| formula | space group | functional | result |
|---|---|---|---|
| cubic Ni2TiMg3 | Fd-3m | r2SCAN | average QTAIM atomic volume of Mg 7.8 Å^3; average QTAIM atomic volume of Ti 12.0 Å^3; average QTAIM atomic volume of Ni 30.6 Å^3 |
| tetragonal Cu3Sr2O4Cl2 | I4/mmm | r2SCAN | B0 64 GPa |